K3Tl2Br5 [I4/mmm]
functional: GGA-PBEsol
formation energy: -1.47 eV/atom

Na2AlGaTe4 [Pc]
functional: GGA-PBEsol
calculated smallest direct gap: 1.703 eV

NbFe2Au8 [C2/m], in the NbFe2Pd8 lattice
functional: HSE06
calculated band gap: 0.00 eV

Fe5GaGe2 [I4/mmm]
functional: PET-OMat-S (machine-learned potential)
elastic constant C44: 101.0 GPa
Poisson's ratio (Hill average): 0.297
longitudinal speed of sound in a polycrystal: 5.467 km/s
transverse speed of sound in a polycrystal: 2.936 km/s
elastic Debye temperature: 430.4 K

GdY3Ga4O12 [Pm]
functional: SevenNet-0 (machine-learned potential)
bulk modulus: 170 GPa

Sr2PdLiAs2 [Pmmn]
functional: LDA
density of states within about 0.4 eV of the Fermi level: 0.363 states/eV per atom

TaPtCu2 [Pmmn]
functional: EAM (force field)
volume: 13.5 Å³/atom

SnMgSeTe [P6_3mc]
functional: rev-vdW-DF2
mean electron effective mass: 0.33 m_e

NaLi2Rh3S6 [R-3], -0.8% [0001] uniaxial strain
functional: r²SCAN
remark: doubtful
mean electron effective mass: 0.62 m_e

C9H8INO2S [P-1], at a pressure of 1.5 GPa
functional: rVV10
remark: without LO-TO splitting
highest zone-center phonon frequency: 3075 cm-1

CaAl2As2 [R-3m], +5.4% shear strain between [1-100] and [11-20]
functional: CAM-B3LYP
calculated band gap: 3.16 eV

NbW2Re4 [I4mm]
functional: GGA-PBEsol
volume: 15.3 Å³/atom